At the r2SCAN level, the LiZn<sub>3</sub>Ga (011) surface (Cmcm, orthorhombic) shows a work function φ of 3.9 eV.
According to r2SCAN, NiPdGe (P4/nmm) has an electrical resistivity of a square nanowire 8 nm wide at room temperature (r2SCAN) of 47.7 uOhm cm.